Computed values

Compound & Symmetry & Theory & Result \\
\hline
Sr2TeI2 & P-3m1 & r2SCAN+rVV10 & net magnetization 0.00 μB/atom \\
TlCl & P213 & an optimally tuned hybrid (PBE-based) & tuned fraction of short-range exact exchange 35.8 %; Wannier function spread (tuning orbital) 3.83 Å² \\